Simulation summary

Within SevenNet-0+D3(BJ) (machine-learned potential), MgZnO2 [P3m1] is found to have a formation enthalpy of -2.11 eV/atom.
ordered Sn0.4Ge0.6Se0.4Te0.6 [Cm] was studied in SevenNet-l3i5 (machine-learned potential), where its formation enthalpy equals -0.22 eV/atom.